According to DFT (PBEsol), HfMoN2 [P-3m1, #164] (remark: doubtful) has a density of states within about 0.2 eV of the Fermi energy of 0.254 states/eV per atom.
According to WC, bcc elemental iron has a density of states within about 0.2 eV of the Fermi energy of 0.971 states/eV per atom, a mean magnitude of the group velocity on the Fermi surface of 4.018 10⁵ m/s, a spin polarisation of the electronic states near the Fermi level of 46.60 % and a maximum local spin moment of 2.198 μB. Experimentally, it has an ordered moment of 2.22 μB (bcc, for Fe, polarised neutron diffraction).
At the DFT-LDA level, PbSiCSn [Pmm2] (+2% uniaxial strain along [010], other dimensions held) shows a density of states within about 0.2 eV of the Fermi energy of 0.278 states/eV per atom and a mean magnitude of the group velocity on the Fermi surface of 8.563 10⁵ m/s.
At the DFT (PBE) level, AlTaSe4 [P2/m, #10] (at the lattice parameters of GaTaSe4) shows a density of states within about 0.2 eV of the Fermi energy of 0.223 states/eV per atom.
At the DFT (PBE) level, YCuCoP2 [I-4m2] (-4.5% uniaxial strain along [001]) shows a density of states within about 0.2 eV of the Fermi energy of 0.361 states/eV per atom, an E_strained − E_unstrained of 15.11 meV per atom and a uniaxial stress σ (positive in tension) of -7.447 GPa.
According to PW91, MnNbP2 [P-3m1, #164] has a density of states within about 0.2 eV of the Fermi energy of 0.603 states/eV per atom, a mean magnitude of the group velocity on the Fermi surface of 2.994 10⁵ m/s, a spin polarisation of the electronic states near the Fermi level of -10.00 % and a maximum local spin moment of 1.940 μB.
According to DFT-LDA, Ag2CuSn [P3m1, #156] (external pressure of 2.5 GPa) has a density of states within about 0.2 eV of the Fermi energy of 0.345 states/eV per atom.
According to DFT (PBE), LiZn4PBi2 [P4/mmm, #123] (external pressure of 4.5 GPa) (remark: doubtful) has a density of states within about 0.2 eV of the Fermi energy of 0.145 states/eV per atom.
According to DFT (PBEsol), a 2D sheet of TiHfS2Se2 (remark: doubtful) has a density of states within about 0.2 eV of the Fermi energy of 0.122 states/eV per atom.
According to DFT (PBEsol), SrZrPd2P2 [R3m, #160] has a density of states within about 0.2 eV of the Fermi energy of 0.156 states/eV per atom.
According to DFT (PBE), TaZrN2 [P3m1] has a density of states within about 0.2 eV of the Fermi energy of 0.715 states/eV per atom and a mean magnitude of the group velocity on the Fermi surface of 2.898 10⁵ m/s.
At the DFT (r2SCAN) level, boron nitride (BN) [P-6m2, #187] shows a density of states within about 0.2 eV of the Fermi energy of 0.204 states/eV per atom and a mean magnitude of the group velocity on the Fermi surface of 9.265 10⁵ m/s.